Computed values

1. p(2×1)-O/Mo(110) (0.5 ML, threefold hollow), Zn atom (bonded to 2 C, and to 3 Mo of the surface) of intact adsorbed ZnEt2, coverage 0.89 per nm²: r²SCAN on r²SCAN+rVV10 geometries (remark: at best metastable, as a reacted form is lower) Bader charge on Zn in the ground state 0.59 e, Q_Bader of Zn (final state, incl. core-hole charge) 0.95 e, change in adsorbate Bader electron population from the ground state to the core-hole state (overestimates electron transfer) 0.73
2. CaNi2Si2 (I4/mmm), (001) top surface, current in that plane and perpendicular to [100], single crystal with fully diffuse surfaces: r²SCAN + a Boltzmann size-effect model (remark: not checked against measurements; its bulk resistivity comes from a calculation that missed its lab check) square-wire resistivity at 295 K and 5 nm linewidth 30.0 μΩ cm, square-wire resistivity at 295 K and 10 nm linewidth 21.8 μΩ cm, square-wire resistivity at 295 K and 20 nm linewidth 17.6 μΩ cm
3. gas-phase reaction Ru(EtCp)(dmpd) + NH3 → Ru(EtCp)(NH2) + Hdmpd, dmpd: 2,4-dimethylpentadienyl: transition-state theory on PBE0-D3(BJ) (remark: not checked against measurements; the saddle lies below the separated products; the barrier from the reactants' complex may be much higher) log10(k′/s⁻¹), with k′ the pseudo-first-order rate constant at 100 Pa co-reactant and 200 °C -12.9, log10(k′/s⁻¹), with k′ the pseudo-first-order rate constant at 100 Pa co-reactant and 300 °C -8.8, log10(k′/s⁻¹), with k′ the pseudo-first-order rate constant at 100 Pa co-reactant and 400 °C -5.9
4. the gas-phase dissociative electron attachment e⁻ + SOCl2 → SOCl⁻ + Cl: ωB97M-V//ωB97X-D3(BJ) (remark: not checked against measurements; a ground state's spin is unsure) thermodynamic energy threshold E_thr at 0 K 0.36 eV
5. wurtzite GaN (P63mc), interstitial Ti, net spin 1 μB at charge +3 and 2 μB at charge +2: HSE06 hybrid DFT (+3/+2) defect level above the top of the valence band 1.88 eV, (+3/+2) defect level below the bottom of the conduction band 1.33 eV
6. F⁻-induced Si–N bond scission in the SiBN model cluster Si(NH2)3-NHBH2 in water, 3 further explicit waters, etchant at 1 mol/L, associative path: PBE0-D3(BJ)/SMD//B3LYP-D4 (remark: this method missed its lab check; the change with temperature is unreliable; ωB97M-V's Si-N barriers are far below those from measured etch rates) log10 of the reaction rate per bond in 1/s from the Eyring equation at 80 °C with 1 M etchant -5.1
7. a-InGaZnO (In:Ga:Zn = 4:2:3), O atom (bonded to 3 In and 1 Ga; 2.50 Å from the defect) at interstitial H (charge +1; as a hydroxyl; nearest metals Ga at 2.4 Å, Zn at 2.5 Å, In at 2.5 Å, Zn at 2.7 Å and In at 2.7 Å): r2SCAN meta-GGA (remark: such values missed their lab check; a learned potential made the glass; the sign means little, as η is near 1) nuclear quadrupole coupling constant C_Q of ¹⁷O -2.96 MHz, quadrupole asymmetry parameter η 0.95
8. (101)-oriented alpha-cristobalite SiO2 with 4.9 Q3 Si-OH surface sites per nm², band of the O-H stretch of weakly hydrogen-bonded OH bonded to Si (the lower in wavenumber of 2 such; one mode per cell) at the reacting site before the step Hf-O-H* + HfCl4 → Hf-O-HfCl3* + HCl (earlier: HfCl4 binds at O-H and loses Cl as HCl, then H2O replaces the grafted group's Cl with OH, releasing HCl (three times)), 1.6 nm² cell: GGA-PBEsol average interatomic distance in the bonds that stretch 0.985 Å